Computed values

Crystal & Case & Method & Intrinsic atomic orbital charge on Hg [e] & Intrinsic atomic orbital charge on the hydrogen sulfate ligand [e] & Mean intrinsic atomic orbital charge per water ligand [e] & Intrinsic atomic orbital charge on the most positive H [e] \\
\hline
monocation [Hg(HSO₄)(H₂O)₅]⁺ in water solution & octahedral, singlet, ligand bound by 1 sulfuryl O, protonated at sulfuryl O; ligand, in any protonation state: sulfate & ωB97M-V/SMD//B3LYP-D4 with no outer waters & 1.53 & -0.94 & 0.08 & 0.439 \\